{"formula": "AuRb₅Cl₄", "sg": "I4/mmm", "xc": "r²SCAN+rVV10 shifted to the HSE06 gap", "photon energy hν at the 1 per micron onset of direct absorption [eV]": 3.36, "theoretical absorption onset relative to the band gap [eV]": 0.00, "photon energy hν at the 10 per micron onset of direct absorption [eV]": 4.48, "α_dir(589 nm) [per μm]": 0.00, "η_max of an ideal 0.5 μm thick solar cell (direct transitions only) [%]": 2.0}
{"formula": "BaCuAg", "sg": "I-4m2", "xc": "r2SCAN", "atomic volume [Å³ per atom]": 27.3}
{"formula": "HfCuZnSn", "sg": "Pmmm", "xc": "r2SCAN", "CIELAB lightness": 77, "a* (CIELAB colour)": -2, "b*": 0.00, "chroma C*": 2}
{"formula": "V₅Si₃N", "sg": "P6₃/mcm", "xc": "r2SCAN", "CIELAB lightness": 76, "a* (CIELAB colour)": 1, "b*": 3, "chroma C*": 3}